formula, space group, case, functional, remark, result
2H-molybdenum diselenide, -, substitutional La on the Mo site, hybrid DFT (HSE06), a charge may not be stable; not checked against measurements, lowest thermodynamically stable charge state -3 e
Cu(110) + 5.6 F/nm² (adsorbed on the bare surface), -, 0.72 nm² cell, r2SCAN+rVV10, this method missed its lab check on level shifts, work function Φ 6.49 eV; work function change relative to the unmodified surface 1.95 eV
CH3N(CH2)CH2* → CH3N(CH)CH2* + H* on the Al-terminated RuAl(100) surface, -, -, optB88-vdW//rev-vdW-DF2, not checked against measurements, ΔE of reaction with adsorbates at infinite separation 0.65 eV
α-cristobalite SiO2(101) with 4.9 single silanols per nm², -, "etch step (*O)2SiF2 + HF(g) → (*O)SiF3 + *OH (HF breaking the Si-O back bond; once the site has reacted with 1 HF), 1.63 nm² cell", transition-state theory on rev-vdW-DF2//r2SCAN+rVV10, r2SCAN+rVV10 missed its lab check on barriers; a higher saddle may lie on the way, log10 of the reaction rate per free site (s⁻¹) from the gas at 1 Torr and 25 °C -11.2; log10 of the reaction rate per free site (s⁻¹) from the gas at 1 Torr and 250 °C -5.7; log10 of the reaction rate per free site (s⁻¹) from the gas at 1 Torr and 600 °C -2.7; log10 of the rate constant (s⁻¹) from the adsorbed state at 25 °C -10.4; log10 of the rate constant (s⁻¹) from the adsorbed state at 250 °C -0.9; log10 of the rate constant (s⁻¹) from the adsorbed state at 600 °C 4.2
methyl-terminated OSG (SiCOH) with Me/Si = 1.0 (Si22C22O33H66 cell), -, "reaction Si-O + HBr → Si-Br + H-O of one molecule with one Si-O bond, mean over 3 typical bonds", rev-vdW-DF2 on r2SCAN+rVV10 geometries, the same calculation in r2SCAN+rVV10 missed its lab check on reaction energies; the glass is a bond-switching model, "Δ_rE relative to the infinitely separated molecule and glass, negative if exoergic 0.48 eV"
amorphous gallium zinc oxide with an atomic Ga:Zn ratio of 1:5, -, "Zn atom (bonded to 3 O at 1.85 to 1.98 Å), defect-free, quenched sample 2", DFT (r2SCAN), such values missed their lab check; a learned potential made the glass, ⁶⁷Zn NMR quadrupolar coupling parameter C_Q 49.5 MHz; quadrupolar asymmetry parameter η_Q 0.72
freestanding (-111)-oriented monoclinic Hf0.5Zr0.5O2 (P21/c) thin film with a thickness of 6 cation layers, -, "Hf and Zr in alternate planes, bare, doped with 1 Ti for Hf per 44 Å² cell, dopants in the outermost cation layer", r2SCAN+rVV10, not checked against measurements, mean Ti ECoN 3.1; average nearest-neighbor bond length of Ti 1.835 Å; avg. Ti partial charge (Bader) 2.26 e; mean Δ(bond vector) far from dopants 0.00 Å
uncovered (0001) face of ruthenium, -, "surface Ru atom (bonded to 9 Ru, and to Br of the adsorbate; level with the adsorbate-free surface's top heavy atom; one of 4 alike) beside intact adsorbed TiBr4, coverage 0.99 per nm²", RPBE ΔSCF on r2SCAN+rVV10 geometries, "its lab check passed, but had no case like this; partly dissociated, with a bond stretched by over 18%", Fermi-referenced Ru 3d5/2 XPS binding energy calibrated to a single measured peak 279.65 eV; binding energy offset of the ruthenium 3d5/2 photoemission peak from the substrate's own peak -0.35 eV
"Ir(111), with a quarter layer of O in fcc hollows (2×2)", -, "Cl atom (bonded to Ta, and to Ir of the surface; one of 2 alike) of intact adsorbed TaCl5, coverage 0.98 per nm²", RPBE ΔSCF on r2SCAN+rVV10 geometries, "not checked against measurements; at best metastable, as a reacted form is lower; a bond of the surface opens", "shift in chlorine 2p3/2 binding energy, referred to the vacuum level by adding the adsorbate-free surface's work function, from that of Ta-bonded Cl lying 2.32 Å from its heavy neighbor in TaCl5 vapor -2.02 eV"
InGaZnO4, P2/m, "P on O's site, with its cations ordered, on the O site with 3 In + 1 Zn neighbours at a mean 2.12 Å, net spin 1 μB at charge +6 and 0 μB at charge +5", hybrid DFT (HSE06), it has rearranged away from the named sites; one charge is never the lowest (negative U); an unsure charge correction; such values missed their lab check, "ΔE_rel at q = +6, initial geometry q = +5 0.98 eV; Huang–Rhys factor for lattice relaxation after the charge-state change +5 → +6, evaluated in charge state +6 41; effective mode energy in charge state +6, one-dimensional +6/+5 configuration coordinate 19 meV; ΔE_rel at q = +5, initial geometry q = +6 1.00 eV; Huang–Rhys factor for lattice relaxation after the charge-state change +6 → +5, evaluated in charge state +5 42; effective mode energy in charge state +5, one-dimensional +6/+5 configuration coordinate 19 meV"
ferroelectric lithium niobate, -, substitutional Mg on the Nb site, DFT (r2SCAN), -, "closest magnesium–oxygen distance, charge state +2 1.86 Å; Mg displacement from the ideal lattice site, charge state +2 0.72 Å; closest magnesium–oxygen distance, charge state +1 1.90 Å; Mg displacement from the ideal lattice site, charge state +1 0.56 Å; closest magnesium–oxygen distance, charge state -3 2.03 Å; Mg displacement from the ideal lattice site, charge state -3 0.08 Å"
adsorbed AlH2(N(CH3)2) on Al3Ta(110) with Al termination, -, -, rev-vdW-DF2, -, longest Al-H bond length in the adsorbate 1.78 Å
"Al,Sc-codoped polar orthorhombic (Pca2_1) HfO2 with Al on 3.12% and Sc on 3.12% of the cation sites and compensating vacancies on 1.56% of the O sites", -, "stress-free, one quasi-random Hf30AlScO63 cell, lowest unconstrained path found for polarization reversal in 32 formula units", DFT-LDA, not checked against measurements, polarization reversal barrier 54.6 meV per formula unit
gas-phase dissociative ionization e⁻ + ZrCl3(NEtMe) → ZrCl3⁺ + NEtMe + 2 e⁻, -, -, B2GP-PLYP-D3(BJ)//ωB97X-D3(BJ), not checked against measurements, "E_th (thermochemical, 0 K) 11.85 eV"
a-Si4O5N2, -, "reaction Si-O + H2O → Si-OH + H-O of one molecule with one Si-O bond, at one 1.62 Å bond picked as typical, with the attacked Si bonded to 3 O and 1 N, and the leaving O to 2 Si at an angle of 124° to the bond", PBE0-D3(BJ) on r2SCAN+rVV10 geometries, a learned potential made the glass; the attacked bond doesn't fully break, calculated E_g(Γ) of the product cell 6.68 eV
H atom loss from gaseous RuH3 to form RuH2, -, -, B2GP-PLYP-D3(BJ)//ωB97X-D3(BJ), not checked against measurements, bond dissociation energy (BDE) at 0 K 2.45 eV
gas-phase reaction MnCp(CO)3 → MnCp(CO)2 + CO, -, -, a collision-limit estimate on PBE0-D3(BJ), not checked against measurements; a ground state's spin is unsure, "log10(k∞,max/s⁻¹) at 200 °C -3.4; log10(k∞,max/s⁻¹) at 300 °C 0.5; log10(k∞,max/s⁻¹) at 400 °C 3.2"
clean (110) facet of Mo, -, "reaction OctPO3H2 → C8H18O3P* + H* (by O-H scission; OctPO3H2 = octylphosphonic acid), 1.54 nm² cell, gas at 10 Pa", transition-state theory on rev-vdW-DF2//r2SCAN+rVV10, this method missed its lab check on sticking probabilities; crowded by its periodic images, "base-10 logarithm of the per-site net rate in s⁻¹ at 150 °C, assuming no competing reactions 4.3; base-10 logarithm of the per-site net rate in s⁻¹ at 250 °C, assuming no competing reactions 4.2; base-10 logarithm of the per-site net rate in s⁻¹ at 350 °C, assuming no competing reactions 4.2; base-10 logarithm of the per-site net rate in s⁻¹ at 450 °C, assuming no competing reactions 4.1"
α-aluminum oxide, "R-3c, No. 167", "substitutional As on the Al site, charge +1, spin 1/2, about C3 symmetry, nucleus: Al with 6 O at 1.82 to 1.99 Å, 2.86 Å from the atom with the most spin, mean of 3 alike", r2SCAN on HSE06 geometries, this charge is never the stable one; the isotropic part lacks core polarization, isotropic ²⁷Al HFCC -4.86 MHz; b(²⁷Al) = (A_∥ − A_iso)/2 0.41 MHz
electron ionization of gaseous SnH with loss of a neutral hydrogen atom to leave Sn⁺ + 2e⁻, -, -, CCSD(T)//ωB97X-D3(BJ), not checked against measurements, "E_th (thermochemical, 0 K) 9.65 eV"
gaseous RuF2⁻, -, "quartet, anion of: ruthenium difluoride", ωB97X-D3(BJ), -, "harmonic vibrational wavenumber (mode 1 of 4, in increasing order) 139 cm⁻¹; harmonic vibrational wavenumber (mode 2 of 4, in increasing order) 141 cm⁻¹; harmonic vibrational wavenumber (mode 3 of 4, in increasing order) 481 cm⁻¹; harmonic vibrational wavenumber (mode 4 of 4, in increasing order) 553 cm⁻¹"
amorphous HfO2 with 6.7 OH/nm², -, "reaction O-H* + SiMe2(nBu)(NMe2) → O-SiMe2(nBu)* + HNMe2 (SiMe2(nBu)(NMe2) = butyl(dimethylamino)dimethylsilane), 1.19 nm² cell", HSE06-D3(BJ)//r2SCAN+rVV10, not checked against measurements; one patch of a glass that a learned potential made, reaction energy from the separated reactants to the adsorbed products -2.25 eV; reaction energy from the separated reactants to the separated products -1.32 eV; desorption energy E_des of the gas-phase product 0.93 eV
substitutional Sb on the S site in freestanding 2H-MoS2 monolayer, -, -, r2SCAN+rVV10, such values missed their lab check, (+1/0) CTL above the VBM -0.17 eV; (+1/0) CTL below the CBM 1.94 eV; ε(+1/0) − E_vac -6.33 eV; (0/−1) CTL above the VBM 0.74 eV; (0/−1) CTL below the CBM 1.03 eV; ε(0/-1) − E_vac -5.42 eV
"In2O3 (bixbyite), (111) surface, no adsorbates", -, "top In atom (originally bonded to 5 O) carrying 1 Me2amd (the surface has 1 H on its O atoms; Me2amd = N,N'-dimethylacetamidinate), 1.78 nm² cell", r2SCAN+rVV10, -, "Bader charge on In 1.95 e; Q_Bader(ligands, total) -0.58 e; displacement of the In atom toward the vacuum 0.14 Å; length of the shortest bond between In and a surface atom 2.15 Å; residual coordination number of the In atom to the surface 5"